DFT results

formula & system & theory & remark & binding energy with an adjacent ruthenium vacancy, positive when binding is favorable [eV] \\
\hline
substitutional Y on the Ru site in amorphous Ru$_{50}$Ta$_{50}$ & averaged over the different sites & RPBE on r2SCAN geometries & not checked against measurements; a learned potential made the glass; only 1 site gave a value; sites were chosen for an easy hop of the host's atom & 0.68 \\